Calculated properties

Pd5HgSe (space group P4/mmm), structure optimized with r2SCAN by LAK + Boltzmann transport with a constant relaxation time (remark: the same calculation in r2SCAN missed its lab check on Hall coefficients for a constant mean free path; a component's sign depends on the scattering that is assumed) => 295 K ordinary Hall coeff. (low field, B along a, − for electrons, + for holes) 7.10 ×10⁻¹⁰ m³/C, ordinary part of the weak-field Hall coefficient at 295 K for H//c (R_H < 0 if electron-like) 2.92 ×10⁻¹⁰ m³/C, directional mean of the ordinary Hall coefficient for ω_cτ ≪ 1 at 295 K (R_H < 0 for electrons) 5.71 ×10⁻¹⁰ m³/C
ZnO, point defect Ca_{Zn}, neutral charge state by r²SCAN => Ca off-centering distance d_off 0.06 Å
LiAl (space group Fd-3m), point defect V_{Li} by LAK + defect scattering theory (remark: not checked against measurements; may not be converged with the cell's size) => dρ_0/dc (c → 0) 9.41 μΩ cm per at.%
diamond cubic Si (space group Fd-3m), C on Si's site next to Sb on Si's site, charge 0, spin 1/2, about C3v symmetry, nucleus: Si with 3 Si at 2.34 Å and 1 Sb at 2.57 Å, 4.32 Å from the atom with the most spin, mean of 3 alike by DD-PBE0 on HSE06 geometries (remark: the isotropic part lacks core polarization) => ²⁹Si isotropic hyperfine coupling constant -7.82 MHz, anisotropic ²⁹Si hyperfine constant b (A∥ = a + 2b) -3.96 MHz
the reaction CoCl2* + Si* → CoCl* + SiCl* on Co(0001) by rev-vdW-DF2 (remark: this method puts whole depositions too far uphill) => surface reaction energy ΔE, each adsorbate in its own cell 0.14 eV
gas-phase ion-pair formation e⁻ + InMe(SiH3) → InMe⁺ + SiH3⁻ + e⁻ by PBE0-D3(BJ)//ωB97X-D3(BJ) (remark: not checked against measurements) => thermochemical threshold E_th(0 K) 7.12 eV
low-density non-crystalline InGaZnO4 (mass density 4.75 g/cm³), O atom (bonded to 1 In, 1 Ga and 2 Zn; 3.30 Å from the defect) at an O vacancy (charge 0; the missing O was bonded to 1 In, 2 Ga and 1 Zn; nearest metals Ga at 1.6 Å, In at 2.1 Å, Ga at 2.2 Å, Zn at 2.5 Å and Ga at 2.9 Å) by r²SCAN (remark: such values missed their lab check; a learned potential made the glass) => ¹⁷O C_Q 2.45 MHz, electric-field-gradient (EFG) asymmetry η 0.48
L12 ZrRh3 (space group Pm-3m) by GGA-PBEsol => lattice parameter along the a axis 3.905 Å [lab value: a = 3.921 Å (Cu3Au type)]
W(110) with 0.9 F per nm² on its terrace, etch step *WO + *F → WOF(g) (the W is an adatom, and takes F from the terrace), 1.13 nm² cell by rev-vdW-DF2//r²SCAN+rVV10 (remark: not checked against measurements) => activation energy 0.96 eV, reverse activation energy from the adsorbed products 1.99 eV
O vacancy near the interface between monoclinic HfO2(001) and amorphous SiO2, HfO2 on top, site in the amorphous SiO2 film, 6.2 Å off interface 2, CN = 2 (Si) by TASK (remark: one site in one model; includes a wider rearrangement of the stack; not converged with the cell's size; the same calculation in HSE06 missed its lab check) => effective U for charge state +1 -0.65 eV
reaction Ru(chd)(CO)3* → Ru(cyclo[CH2CHCHCHCHCH])(CO)3* + H* on Ru(0001) precovered with 10.1 H per nm², 1.59 nm² cell, chd: 1,3-cyclohexadiene by harmonic transition-state theory on r²SCAN+rVV10//rev-vdW-DF2 (remark: the same calculation in rev-vdW-DF2 missed its lab check on clean surfaces' barriers; the search may have missed a lower arrangement of the layer; may be too fast, as any rise to the separated fragments isn't counted) => log₁₀ of the forward rate constant k_f (s⁻¹) at 200 °C 6.5, log₁₀ of the forward rate constant k_f (s⁻¹) at 300 °C 7.8, log₁₀ of the forward rate constant k_f (s⁻¹) at 400 °C 8.8, log10 of the probability of reaction per impinging gas molecule at 300 °C, provided the layer does not block it 0.0
the reaction CH3NH2* → CH3NH* + H* on N-terminated ε-TaN(10-11) by optB88-vdW//rev-vdW-DF2 (remark: not checked against measurements) => surface reaction energy ΔE, each adsorbate in its own cell -1.16 eV
gas-phase dissociative electron attachment e⁻ + BCl2(OPh) → BCl2 + OPh⁻ by PBE0-D3(BJ)//ωB97X-D3(BJ) (remark: not checked against measurements) => thermochemical threshold E_th(0 K) 2.58 eV
silver–mercury neutral-atom pair in isolation, lowest-energy electronic solution found, classical scattering integral over the repulsive part of the pair potential, energy as E_CM by scalar-relativistic r²SCAN (remark: not checked against measurements) => elastic momentum-transfer cross section Q_m at 100 eV 5.76 Å², elastic momentum-transfer cross section Q_m at 300 eV 3.75 Å², elastic momentum-transfer cross section Q_m at 1000 eV 2.15 Å², elastic momentum-transfer cross section Q_m at 3000 eV 1.21 Å²
gaseous ZrF(NH2), name: amidofluorozirconium by binary-encounter-Bethe (BEB) theory on Hartree-Fock orbitals with an ωB97M-V threshold (remark: not checked against measurements; Hartree-Fock's electronic state may differ from DFT's; a ground state's spin is unsure) => electron-impact total ionization cross section (TICS) at 50 eV 8.02 Å², electron-impact total ionization cross section (TICS) at 70 eV 8.41 Å², electron-impact total ionization cross section (TICS) at 100 eV 8.23 Å², electron-impact total ionization cross section (TICS) at 200 eV 6.69 Å², electron-impact total ionization cross section (TICS) at 500 eV 4.04 Å², electron-impact total ionization cross section (TICS) at 1000 eV 2.48 Å²
gaseous allyl⁺, singlet, cation of: allyl radical by ωB97X-D3(BJ) => sum of Hirshfeld atomic charges within each CH2 group 0.44 e, Hirshfeld charge of the CH group 0.12 e
breakdown of (CH3)2NNH2* into N(CH3)2* and NH2* on an Ir(111) surface carrying a preadsorbed F layer of 9.7 atoms per nm², slab cell with a surface area of 1.03 nm² by rev-vdW-DF2 (remark: this method missed its lab check on clean surfaces' barriers; the barrier may be too low, as DFT didn't follow the whole path; any barrier to entering the layer is left out) => transition-state energy referenced to the vapor-phase reactant -2.98 eV
N on C's site with added H near the interface of SiO2 on 4H-SiC(11-20), 2.4 Å into the 4H-SiC from interface 1 by HISS (remark: one site in one model; a metastable level in HSE06; the passivant doesn't stay bonded at the defect; its depth differs with its charge; the same calculation in HSE06 missed its lab check) => Fermi level above the 4H-SiC VBM at which charge states +2 and +1 have equal formation energy 0.88 eV
SiC (space group P6_3mc), SSSF (4,2) on (0001), 6H polytype, Zhdanov notation read towards the Si face, 2% biaxial compressive strain in the plane, fault repeat distance 45 Å by HSE06 on r²SCAN geometries (remark: not checked against measurements) => theoretical energy gap E_g of the pristine crystal (no fault) 2.799 eV
bulk NiCl2 (space group R-3m), etch reaction NiCl2(s) + NH3(g) → NiCl2(NH3)(g) by r²SCAN+rVV10 => ΔE_overall per atom removed 1.30 eV
GaN, P_{N}-H_{i} pair, charge +1, atom: P with 4 Ga at 2.18 to 2.25 Å, part of the defect by r²SCAN ΔSCF (remark: such values missed their lab check, which had only other elements) => P 2p core-level binding energy shift relative to substitutional P on the Ga site in charge state +2 -5.41 eV, initial-state component of the P 2p XPS chemical shift, referenced to phosphorus substituting for gallium in the +2 charge state -4.92 eV, core-hole screening contribution to the P 2p binding-energy shift with respect to substitutional P_Ga with charge +2 -0.49 eV
In-Ga-Zn oxide (amorphous, 1:1:4 metal atomic ratio), O atom (bonded to 2 In and 2 Zn; 3.37 Å from the defect) at an O vacancy (charge 0; the missing O was bonded to 1 In and 3 Zn; nearest metals Zn at 1.5 Å, Zn at 1.7 Å, In at 1.9 Å, Zn at 2.5 Å and Zn at 3.6 Å) by r²SCAN (remark: not checked against measurements; a learned potential made the glass; with the core hole its sign may differ) => O 1s XPS binding energy shift (initial-state approximation) referenced to the mean of all O sites in the defect-free film 0.22 eV, initial-state O 1s core-level binding energy shift relative to the same atom in the defect-free structure -0.03 eV
gas-phase dissociative ionization e⁻ + Si(OH)(OtBu) → Si(OtBu)⁺ + OH + 2 e⁻ by PBE0-D3(BJ)//ωB97X-D3(BJ) (remark: not checked against measurements) => thermochemical threshold E_th(0 K) 11.09 eV
protolytic ligand substitution of TiBr4(g) with CH3CH(CH3)OH(g) that produces Ti(CH3CH(CH3)O)Br3(g) and releases HBr(g) by PBE0-D3(BJ)//ωB97X-D3(BJ) (remark: the same calculation in ωB97M-V missed its lab check on transition metals' reaction enthalpies) => H(products) − H(reactants) at 298 K -23.7 kJ/mol
free-standing (-111) slab of monoclinic (P21/c) Hf0.5Zr0.5O2 with 2 cation layers, ordering: alternating Hf/Zr planes, in-plane lattice: relaxed, areas: as cut, adsorbates: none by r²SCAN+rVV10 (remark: the same calculation in HSE06 missed its lab check; the k-mesh can miss a band edge) => ionisation energy I from bulk E_v at the face with higher E_vac 7.23 eV, bulk-referenced ionization potential on the side with the lower vacuum level 7.11 eV
gaseous Ru(O2CH), name: (formato)ruthenium by B2GP-PLYP-D3(BJ)//ωB97X-D3(BJ) (remark: the doublet is spin-contaminated, so the true gap may differ much) => E_el(doublet) − E_el(quartet) 0.54 eV
β-Si3N4, point defect N_{Si}, charge -1, atom: N with 2 Si at 1.62 to 1.63 Å, 1.8 Å from the defect by PBEsol ΔSCF on r²SCAN geometries (remark: such values missed their lab check) => N 1s XPS chemical shift vs. the equivalent site in the defect-free crystal -2.88 eV, N 1s core-level binding energy shift relative to the average over N sites in the perfect crystal -3.16 eV
gaseous BiPh3, name: triphenylbismuth by ωB97M-V without VV10//ωB97X-D3(BJ) (remark: not checked against measurements) => static electronic polarizability (α_xx + α_yy + α_zz)/3 38.5 Å3
amorphous In-Ga-Zn oxide (In:Ga:Zn = 3:1:1), Ga atom (bonded to 4 O at 1.84 to 1.89 Å), defect-free, quenched sample 3 by r²SCAN with semicore states (remark: such values missed their lab check; a learned potential made the glass) => gallium-71 quadrupolar coupling C_Q 15.4 MHz
As on N's site in free-standing monolayer h-BN by r²SCAN+rVV10 (remark: the conduction band edge is a weakly bound state; such values missed their lab check) => (-/0) acceptor level below the conduction band -0.01 eV
P42/nmc tetragonal ZrO2:(La,Cl), La on 3.12% of cation sites, Cl on 1.56% of anion sites, fully relaxed Zr31LaO63Cl supercell, one special quasi-random structure by HSE (remark: not checked against measurements; the tetragonal cell is distorted, and is tetragonal only on average) => theoretical E_g (counting any defect levels) 5.7 eV
NaZnSb (space group P4/nmm), structure optimized with r2SCAN by LAK (remark: its Fermi surface is small, so slight doping could change this greatly; it has a gap, or nearly one, in some functional, so may be no metal) => Fermi velocity averaged over the Fermi surface 4.36 ×10⁵ m/s